* PtGa8O8 (Fm-3m): r²SCAN Pt-site Vzz 0.00 ×10²¹ V/m², O-site Vzz 4.32 ×10²¹ V/m², quadrupole asymmetry parameter for oxygen 0.00, magnitude of e²qQ/h at the O site 2.67 MHz, max. NQR freq. (O) 0.802 MHz